Simulation summary

| formula | symmetry | system | method | remark | result |
|---|---|---|---|---|---|
| α-cristobalite SiO2(101) surface with 4.9 single silanol groups per nm² | - | band of the Si-O stretch of OH bonded to Si (mixed with the motion of the slab's own bonds; bend of OH bonded to Si; one mode per cell) at the reacting site before the step O-HfCl3* + H2S → O-HfCl2(SH)* + HCl (earlier: HfCl4 binds at O-H and loses Cl as HCl), 1.6 nm² surface cell | rev-vdW-DF2 | not checked against measurements | out-of-plane IR intensity per cell 1.2 km/mol |
| zinc-blende ZnTe | - | Hf at the Zn position | DD-RSH-CAM | spin-orbit coupling matters here, and is left out; less sure for a partly filled d or f shell | (2+/1+) defect level above the top of the valence band 1.14 eV; (2+/1+) defect level below the bottom of the conduction band 1.66 eV; (1+/0) defect level above the top of the valence band 1.86 eV; (1+/0) defect level below the bottom of the conduction band 0.95 eV; (0/1-) defect level above the top of the valence band 2.40 eV; (0/1-) defect level below the bottom of the conduction band 0.41 eV |
| diamond cubic silicon | Fd-3m, no. 227 | Au interstitial, net spin moment: 1 μB for charge 0, 0 μB for charge -1, metastable defect configuration for charge 0 | HISS | one charge is never the lowest (negative U); from an extrapolated curve; such values missed their lab check | ΔE_rel at q = -1, initial geometry q = 0 0.72 eV |
| gas-phase dissociative electron attachment e⁻ + BH3(OMe2) → BH2(OMe2) + H⁻ | - | - | CCSD(T)//ωB97X-D3(BJ) | not checked against measurements | reaction threshold energy from thermochemistry at 0 K 3.63 eV |